Simulation summary

| compound | space group | case | method | remark | result |
|---|---|---|---|---|---|
| 3C-CSi | - | defect pair of a carbon antisite on the silicon site and a carbon antisite on the silicon site, 3C polytype, charge +2, Cs symmetry, local vibrational mode: the 5th highest of 6, mostly of atoms other than the defect's C and C, in a phonon gap | r²SCAN | the structure may be metastable in r2SCAN | proportion of the mode's vibrational kinetic energy localised on one C neighbour 1.53 Å from the C of the defect (2nd highest of 3 such neighbours) 0.04; mode kinetic energy fraction on the 3rd largest contributor of the 3 C neighbours 1.53 Å from the defect's C 0.03 |
| MgO | - | defect pair of a boron dopant on a magnesium site and a sodium dopant on a magnesium site, charge -1, Cs symmetry, local vibrational mode: the 3rd highest of 3 | r²SCAN | may lie within the host's longitudinal optical band | mode kinetic energy fraction on the defect B 0.46; kinetic energy distribution (KED) fraction for the more strongly contributing of 2 O atoms located 1.53 Å from the defect B 0.07; kinetic energy distribution (KED) fraction for the more weakly contributing of 2 O atoms located 1.53 Å from the defect B 0.07; fractional contribution to the kinetic energy of the mode from one oxygen atom located 1.60 Å from the defect boron 0.05; higher of the kinetic energy distribution (KED) fractions for the 2 magnesium atoms 2.54 Å from the defect's boron 0.03; kinetic energy fraction of the mode localized on the smaller contributor of the 2 Mg neighbors at 2.54 Å from the defect B 0.03 |
| Ge | - | defect pair of nitrogen on a lattice site and oxygen at an interstitial site, at the measured lattice, charge +1, Cs symmetry, local vibrational mode: the 3rd highest of 5, shared by the defect's O and N | r²SCAN | - | mode kinetic energy fraction on the defect N 0.34; mode kinetic energy fraction on the defect O 0.32; mode KE fraction on one Ge (1.75 Å from defect O) 0.18; mode KE fraction on one Ge (1.81 Å from defect O) 0.13; angle between ⟨111⟩ and the displacement of the defect N atom 27 ° |
| hexagonal La2O3 | P-3m1 | vacancy of La next to interstitial H, charge -2, C1 but nearly Cs symmetry, local vibrational mode: the highest of 3, mainly a stretch of O-H | r²SCAN | - | mode kinetic energy fraction on the defect H 0.94; fractional contribution to the kinetic energy of the mode from one oxygen atom located 0.97 Å from the defect hydrogen 0.06; angle between the c axis and the displacement of the defect H atom 73 ° |
| rhombohedral perovskite AlLaO3 | - | defect pair of a hafnium dopant on an aluminum site and hydrogen at an interstitial site, charge +1, C1 symmetry, local vibrational mode: the 2nd highest of 4, mainly a stretch of Hf-H | r²SCAN | may depend on the cell's size and k-points | mode kinetic energy fraction on the defect H 0.92; fractional contribution to the kinetic energy of the mode from one oxygen atom located 1.54 Å from the defect hydrogen 0.03; kinetic energy distribution (KED) fraction for one oxygen atom in the vicinity of the defect 0.02; angle between the c axis and the displacement of the defect H atom 18 ° |
| bixbyite O3Sc2 | - | nitrogen dopant on an oxygen site, charge +2, C1 symmetry, local vibrational mode: the only one, mainly a stretch of O-N | r²SCAN | - | mode kinetic energy fraction on the defect N 0.55; fractional contribution to the kinetic energy of the mode from one oxygen atom located 1.38 Å from the defect nitrogen 0.45; angle between ⟨110⟩ and the displacement of the defect N atom 6 ° |
| wurtzite GaN | P63mc | B on Ga's site next to Ca on Ga's site, charge 0, Cs symmetry, local vibrational mode: the 4th highest of 9, mostly of atoms other than the defect's B | r²SCAN | may lie within the host's longitudinal optical band | fractional contribution to the kinetic energy of the mode from one nitrogen atom located 1.44 Å from the defect boron 0.38; kinetic energy distribution (KED) fraction for the more strongly contributing of 2 N atoms located 1.54 Å from the defect B 0.16; kinetic energy distribution (KED) fraction for the more weakly contributing of 2 N atoms located 1.54 Å from the defect B 0.16; kinetic energy distribution (KED) fraction for one nitrogen atom in the vicinity of the defect 0.08 |
| InP | - | defect pair of a cadmium dopant on an indium site and a phosphorus antisite on the indium site, charge +1, Cs symmetry, local vibrational mode: the 3rd highest of 9 found about its light atoms | r²SCAN | further local modes may be missing | mode kinetic energy fraction on the defect P 0.59; max. E_kin(atom)/E_kin(mode) among the 3 P atoms at 2.27 Å from the defect P 0.12; proportion of the mode's vibrational kinetic energy localised on one P neighbour 2.27 Å from the P of the defect (2nd highest of 3 such neighbours) 0.11; modal kinetic energy fraction (one P at 2.23 Å from the defect P) 0.05; mode kinetic energy fraction on the 3rd largest contributor of the 3 P neighbours 2.27 Å from the defect's P 0.04; angle between ⟨110⟩ and the displacement of the defect P atom 5 ° |
| molybdenite (MoS2) | P6_3/mmc | defect pair of a carbon dopant on a sulfur site and a fluorine dopant on a sulfur site, 2H polytype, at the measured lattice, charge -1, Cs symmetry, local vibrational mode: the 3rd highest of 4 | r²SCAN | - | mode kinetic energy fraction on the defect C 0.85; mode kinetic energy fraction on the defect F 0.04; mode KE fraction on one Mo (1.94 Å from defect C) 0.04; higher of the kinetic energy distribution (KED) fractions for the 2 molybdenum atoms 1.99 Å from the defect's carbon 0.03; kinetic energy fraction of the mode localized on the smaller contributor of the 2 Mo neighbors at 1.99 Å from the defect C 0.03; angle between the c axis and the displacement of the defect C atom 4 ° |
| HfZrO4 | Pc | N on O's site next to Ti on Hf's site, polar orthorhombic phase, Hf and Zr in alternate (001) planes, charge +3, at a 3-fold site of O, C1 symmetry, local vibrational mode: the only one | r²SCAN | - | mode kinetic energy fraction on the defect N 0.60; fractional contribution to the kinetic energy of the mode from one oxygen atom located 1.44 Å from the defect nitrogen 0.22; fractional contribution to the kinetic energy of the mode from one oxygen atom located 1.45 Å from the defect nitrogen 0.16 |
| AsGa | - | defect pair of a nitrogen dopant on an arsenic site and a silicon dopant on an arsenic site, charge -1, Cs symmetry, local vibrational mode: the 6th highest of 6, mainly a stretch of Ga-Si | r²SCAN | - | mode kinetic energy fraction on the defect Si 0.79; mode KE fraction on one Ga (2.12 Å from defect N) 0.12; higher of the kinetic energy distribution (KED) fractions for the 2 gallium atoms 2.37 Å from the defect's silicon 0.03; kinetic energy fraction of the mode localized on the smaller contributor of the 2 Ga neighbors at 2.37 Å from the defect Si 0.03; mode KE fraction on one Ga (2.41 Å from defect Si) 0.02; angle between ⟨111⟩ and the displacement of the defect Si atom 5 ° |
| cubic Y2O3 | Ia-3 | Hf on Y's site next to interstitial O, charge +1, C1 symmetry, local vibrational mode: the only one, mainly a stretch of O-O | r²SCAN | - | mode kinetic energy fraction on O at 1.48 Å from the defect's O 0.52; mode kinetic energy fraction on the defect O 0.47; angle between ⟨110⟩ and the displacement of the defect O atom 5 ° |